Simulation summary

When a neutral C monovacancy (V_C) in rock-salt NbC (54-atom cell) is calculated with DFT (PBE), the N(E) within ~0.4 eV of E_F is 0.398 states/eV per atom.

We ran r2SCAN meta-GGA on MgAg6Zn (P4/mmm) and found that its N(E) within ~0.4 eV of E_F is 0.275 states/eV per atom.

We ran WC on a Ga dopant on a Si site (Ga_Si) (next to 5 Si and 5 W) in TaW3Si8 (Fmmm) (1 in 16) and found that its N(E) within ~0.4 eV of E_F is 0.256 states/eV per atom.

When Ti2TaMoC4 (Cm) is calculated with DFT (PBEsol), the N(E) within ~0.4 eV of E_F is 0.355 states/eV per atom.

When IrRhO4 (Cmmm) is calculated with DFT-LDA, the N(E) within ~0.4 eV of E_F is 0.516 states/eV per atom.

We ran r2SCAN meta-GGA on WMoSO3 (Amm2) and found that its N(E) within ~0.4 eV of E_F is 0.419 states/eV per atom.

We ran DFT (PBE) on a neutral Ti monovacancy (V_Ti) in HfTi2N3 (P-3m1) (24-atom cell) and found that its N(E) within ~0.4 eV of E_F is 0.332 states/eV per atom.

We ran r2SCAN meta-GGA on A15 Nb3Ga (Pm-3n) and found that its N(E) within ~0.4 eV of E_F is 1.196 states/eV per atom.

When substitutional Cu (Cu_Ni) in hexagonal close-packed Ni (2.78% Cu) is calculated with r2SCAN meta-GGA, the N(E) within ~0.4 eV of E_F is 1.433 states/eV per atom, the spin polarization ratio near the Fermi energy is -78.50 %, the total spin moment per cell is 23.33 Bohr magnetons and the largest atomic spin magnetic moment is 0.762 Bohr magnetons.

We ran r2SCAN meta-GGA on GaBPAs (P3m1) and found that its N(E) within ~0.4 eV of E_F is 0.062 states/eV per atom.

When a neutral V-on-Mo antisite in MoVS4 (P-6m2) (24-atom cell) is calculated with DFT (PBE), the N(E) within ~0.4 eV of E_F is 0.391 states/eV per atom, the spin polarization ratio near the Fermi energy is -19.02 %, the total spin moment per cell is 3.417 Bohr magnetons and the largest atomic spin magnetic moment is 0.895 Bohr magnetons.

When LiRuZn2 (Fm-3m) is calculated with DFT (PBE), the N(E) within ~0.4 eV of E_F is 0.529 states/eV per atom.

When WReCo2P2 (Pmn2_1) is calculated with DFT (PBE), the N(E) within ~0.4 eV of E_F is 0.701 states/eV per atom.

When an As dopant on a Si site (As_Si) (site 3 of 4) in ZrPt3Si4 (Pm) (1 in 16) is calculated with DFT (PBEsol), the N(E) within ~0.4 eV of E_F is 0.473 states/eV per atom.

We ran LAK on Co2Au2In3Al3 (Pm) and found that its N(E) within ~0.4 eV of E_F is 0.323 states/eV per atom.

We ran DFT (PBEsol) on a Ge dopant on a Si site (Ge_Si) (7-fold site) in TiNiSi4 (R-3m) (1 in 16) and found that its N(E) within ~0.4 eV of E_F is 0.354 states/eV per atom.

When a neutral Au monovacancy (V_Au) in Heusler MnAu2Al (32-atom cell) is calculated with DFT (PBE), the N(E) within ~0.4 eV of E_F is 0.419 states/eV per atom, the spin polarization ratio near the Fermi energy is -27.07 %, the total spin moment per cell is 31.34 Bohr magnetons and the largest atomic spin magnetic moment is 3.804 Bohr magnetons.

We ran r2SCAN+rVV10 on a 2D sheet of WMoTe4 and found that its N(E) within ~0.4 eV of E_F is 0.200 states/eV per atom.

When TaTi3N4 (P-3m1) is calculated with optB88-vdW, the N(E) within ~0.4 eV of E_F is 0.604 states/eV per atom.

When a B dopant on a N site (B_N) (next to 2 Nb and 4 Ti) in Ti2Nb2CN3 (I4/mmm) (1 in 12) is calculated with DFT-LDA, the N(E) within ~0.4 eV of E_F is 0.399 states/eV per atom.

When Hf3TaSe8 (C2/m) is calculated with PBE+D3(BJ), the N(E) within ~0.4 eV of E_F is 0.272 states/eV per atom.

When LiAg2 (P2/m) is calculated with r2SCAN meta-GGA, the N(E) within ~0.4 eV of E_F is 0.252 states/eV per atom.

We ran GFN1-xTB (tight binding) on a neutral Si monovacancy (V_Si) (site 4 of 4) in GeSi4C (Imm2) (30-atom cell) and found that its N(E) within ~0.4 eV of E_F is 0.224 states/eV per atom.

We ran PW91 on a Cl dopant on a C site (Cl_C) in V2AlC MAX phase (25% Cl) and found that its N(E) within ~0.4 eV of E_F is 0.674 states/eV per atom.

When the neutral H interstitial (H_i) in GeSi3C3Sn (P3m1) (32-atom cell) is calculated with DFT (PBEsol), the N(E) within ~0.4 eV of E_F is 0.095 states/eV per atom.

When a Sb dopant on a Te site (Sb_Te) (next to 3 Mo) in TiMoTe4 (P-6m2) (under +1.5% of biaxial strain in the (0001) plane, 25% Sb) is calculated with LDA (VWN), the N(E) within ~0.4 eV of E_F is 0.842 states/eV per atom.

We ran DFT (PBE) on A15 Mo3Ga and found that its N(E) within ~0.4 eV of E_F is 0.445 states/eV per atom.

We ran revTPSS on a P dopant on a B site (P_B) in Nb3B2 (P4/mbm) (1 in 12) and found that its N(E) within ~0.4 eV of E_F is 0.300 states/eV per atom.

When a Sb dopant on a W site (Sb_W) (site 2 of 2) in WMoN2 (P3m1) (1 in 8) is calculated with DFT (PBE), the N(E) within ~0.4 eV of E_F is 0.468 states/eV per atom.

We ran DFT (PBEsol) on a neutral Cs monovacancy (V_Cs) in β-pyrochlore CsOs2O6 (36-atom cell) (remark: doubtful: the average over energy may be far from the value at the Fermi level itself, and can even change the other way) and found that its N(E) within ~0.4 eV of E_F is 0.616 states/eV per atom.

We ran DFT (PBE) on Co3Re (Imm2) and found that its N(E) within ~0.4 eV of E_F is 1.184 states/eV per atom, its spin polarization ratio near the Fermi energy is -16.31 %, its largest atomic spin magnetic moment is 0.957 Bohr magnetons, its orientationally averaged unscreened plasma frequency is 4.804 eV and its direction-averaged ρλ is 7.192 10⁻¹⁶ Ω m².

When Ga substituting for Ge (site 2 of 2) in PtPdGeSi (Pm) (12.5% Ga) is calculated with DFT (PBEsol), the N(E) within ~0.4 eV of E_F is 0.267 states/eV per atom.